Calculated properties

With r2SCAN+rVV10, we obtain for the reaction Ru(EtCp)* + H2 → RuH* + EtCpH on amorphous WO3 with 4.1 OH per nm² (a model of tungsten's native oxide), carrying the product of O-H* + Ru(EtCp)(dmpd) → O-Ru(EtCp)* + Hdmpd (1.46 nm² cell) (remark: not checked against measurements; one patch of a glass that a learned potential made; the precursor's own reaction is doubtful) an E(adsorbed products) − E(separated reactants) of -0.01 eV and an E(separated products) − E(separated reactants), with the surface annealed of 2.70 eV.

With HSE06-D3(BJ)//r2SCAN+rVV10, we obtain for the reaction Mo(MeCp)(CO)2(NO) → Mo(MeCp)(CO)(NO)* + CO (Mo(MeCp)(CO)2(NO) = dicarbonyl(methylcyclopentadienyl)(nitrosyl)molybdenum) at a full inhibitor layer of bis(dimethylamino)dimethylsilane (bound by SiMe2(NMe2)2 + H* → SiC4H12N* + C2H7N; 2.1 per nm²) on amorphous SiO2 with 4.1 OH per nm² (1.45 nm² cell) (remark: not checked against measurements; one patch of a glass that a learned potential made; the slab has a lower form) an E(adsorbed products) − E(separated reactants) of 1.51 eV.

With HSE06-D3(BJ)//r2SCAN+rVV10, we obtain for the reaction [C6H6N]H* + Ru(EtCp)2 → [C6H6N]Ru(EtCp)* + EtCpH (Ru(EtCp)2 = bis(ethylcyclopentadienyl)ruthenium) at a full inhibitor layer of aniline (bound by aniline → aniline*; 0.9 per nm²) on a-Al2O3 (F coverage: 7.2 nm⁻²) (1.11 nm² periodic slab model) (remark: not checked against measurements; one patch of a glass that a learned potential made; the slab has a lower form) an E(adsorbed products) − E(separated reactants) of 0.76 eV.

Calculations on the reaction MoF5* + H2 → MoHF4* + HF on amorphous MoO3 with 4.1 OH per nm² (a model of molybdenum's native oxide), carrying the product of O-H* + MoF6 → O-MoF5* + HF (1.46 nm² cell) with r2SCAN+rVV10 (remark: not checked against measurements; one patch of a glass that a learned potential made; the precursor's own reaction is doubtful) yield an energy of the separated products relative to the separated reactants of 1.21 eV.

With HSE06-D3(BJ)//r2SCAN+rVV10, we obtain for the reaction C4H9S* → C4H8 + S* + H* at a full inhibitor layer of butanethiol (bound by BuSH + NH2* → C4H9S* + NH3; 3.8 per nm²) on aminated (001) surface of monoclinic HfO2 with bridging NH2 and OH densities of 3.8 and 3.8 nm⁻², respectively (1.06 nm² periodic slab model) (remark: r2SCAN+rVV10 missed its lab check on layers' densities and losses; other bonds change too; the slab has a lower form) an energy change of reaction, with the products still adsorbed of 1.73 eV, a reaction energy with products at infinite separation of 2.26 eV and a byproduct desorption energy, E_des of 0.53 eV.

Calculations on the reaction C4H7O* + H2O → butanal + OH* at a full inhibitor layer of butanal (bound by butanal → C4H7O* + ½ H2; 6.1 per nm²) on clean Co(0001) surface (1.47 nm² periodic slab model) with optB88-vdW//r2SCAN+rVV10 (remark: r2SCAN+rVV10 missed its lab check on layers' densities and losses) yield an E(adsorbed products) − E(separated reactants) of 0.84 eV and an E(separated products) − E(separated reactants), with the surface annealed of 0.57 eV.

Calculations on the reaction N-H* + NiCp2 → N-Ni(C5H5)* + CpH (NiCp2 = bis(cyclopentadienyl)nickel) on amorphous Si3N4 film surface with NH2 and NH site densities of 4.3 and 4.3 nm⁻², respectively (1.16 nm² periodic slab model) with ωB97M-V//r2SCAN+rVV10 (remark: not checked against measurements; its edge-sharing tetrahedra may be unusually reactive; one patch of a glass that a learned potential made; the slab has a lower form) yield an E(adsorbed products) − E(separated reactants) of 0.38 eV, an energy of the separated products relative to the separated reactants of 0.75 eV, an E(separated products) − E(separated reactants), with the surface annealed of 0.47 eV and a byproduct desorption energy, E_des of 0.37 eV.

With optB88-vdW//r2SCAN+rVV10, we obtain for the reaction SiH3(NSi2H6) → SiH3* + NSi2H6* at a full inhibitor layer of aniline (bound by aniline → C6H6N* + ½ H2; 4.5 per nm²), less one molecule per cell, on bare TiN(100) slab (1.78 nm² periodic slab model) (remark: not checked against measurements) an E(adsorbed products) − E(separated reactants) of -0.80 eV.